Simulation summary

## Cs₂B₂ZrO₆ [R3̄m, #166]
MACE-MPA-0 (machine-learned potential) results
ΔHf: -2.72 eV atom⁻¹

## Co₂In₃ [P3̄m1, #164]
AM05 results
ΔHf: 0.02 eV atom⁻¹

## TiRhCu [I4mm, #107]
r2SCAN+rVV10 results
ΔHf: -0.52 eV atom⁻¹

## Ta₃Ti₂N₅ [P6̄m2, #187]
OFR2 results
remark: doubtful: it includes the strain energy of another functional's geometry
ΔHf: -1.50 eV atom⁻¹

## NbRe₄ [I4/mmm, #139]
DFT (LDA) results
remark: doubtful: it includes the strain energy of another functional's geometry
ΔHf: 0.14 eV atom⁻¹

## LiBaAlSb₂ [I4̄m2, #119]
PET-OMat-S (machine-learned potential) results
ΔHf: -0.67 eV atom⁻¹

## NbSn₃S₂Se₆ [P3m1, #156]
DFT (LDA) results
remark: doubtful: it relaxed to a cell whose proportions differ from the given one's by over 8%
ΔHf: -0.33 eV atom⁻¹

## Ta₃CuZn₂ [P4/mmm, #123]
DFT-HSE06 results
ΔHf: 0.07 eV atom⁻¹